Calculated properties

Crystal, Space group, Theory, Remark, Formation energy from the elements [eV atom⁻¹], measured
KYTi2O6, P4/mmm, DFT (PBE), -, -2.99, -
Pb6HgZnS8, P2/m, SevenNet-l3i5 (machine-learned potential), -, -0.47, -
CsAgCl2, Cmcm, DFT (LDA), doubtful: it includes the strain energy of another functional's geometry, -1.37, -
PbHg2ZnTe4, Amm2, DFT (PBEsol), -, -0.14, -
Mo2Sn2S7Se, P3m1, MACE-MPA-0 (machine-learned potential), doubtful: it includes the strain energy of another functional's geometry, -0.35, -
boron subphosphide (B6P), R-3m, PET-OMAD-S (machine-learned potential), -, -0.28, "formation enthalpy = -129.7 kJ/mol (298 K, from white phosphorus; uncertainty up to 25 kcal/mol; assumed Debye temperature used, vapour equilibrium)"
NaLiCl2, P4/mmm, PET-MAD-S 1.6 (machine-learned potential), -, -2.06, -
SnMgSi2O6, C2/c, SCAN, doubtful: it includes the strain energy of another functional's geometry, -2.69, -
TiPtTe4, P2/m, DFT (PBEsol), doubtful: it includes the strain energy of another functional's geometry, -0.45, -
TiTaC2, P-6m2, SevenNet-l3i5 (machine-learned potential), -, -0.61, -
calcium ruthenium trioxide (CaRuO3), I4/mcm, DFT (PBE), -, -1.79, -
Ge2In2O5, P-3m1, DFT (LDA), doubtful: it includes the strain energy of another functional's geometry, -1.21, -